Simulation summary

- AlCl/Rh(211): rev-vdW-DF2 closest Al(ads)–Rh(surf) contact 2.53 Å, Al–Cl bond length in the adsorbate 2.12 Å